DFT results

## α-cristobalite SiO2(101) with 4.9 single silanols per nm², band of the O-H stretch of weakly hydrogen-bonded OH bonded to Si (one mode per cell) at the reacting site before the step O-H* + SiH3(NiPr2) → O-SiH3* + HNiPr2, 1.6 nm² cell
r2SCAN+rVV10 results
mean length of the bonds involved in the stretch: 0.968 Å
Cartesian force constant of the bonded pair projected onto the bond axis: 47.1 eV/Å²
H-bond contact distance between H and O: 2.30 Å

## Si(100)-(2×1):H with one H bonded to each Si of every dimer, band of the Si-H stretch of SiH bonded to three Si (4 modes per cell) at the reacting site after the step Si-H* + MoCl5 → Si-MoCl4* + HCl, lateral cell size 1.2 nm²
rev-vdW-DF2 results
remark: the product may have lower forms
mean length of the bonds involved in the stretch: 1.501 Å